GaZr2Te4 (C2/m) by r2SCAN+rVV10 → intensity reflection coefficient at 450 nm 30 %, intensity reflection coefficient at 550 nm 26 %, intensity reflection coefficient at 633 nm 38 %, intensity reflection coefficient at 650 nm 41 %
La2CoAl8 (P4/mmm) by r2SCAN → intensity reflection coefficient at 450 nm 60 %, intensity reflection coefficient at 550 nm 58 %, intensity reflection coefficient at 633 nm 61 %, intensity reflection coefficient at 650 nm 61 %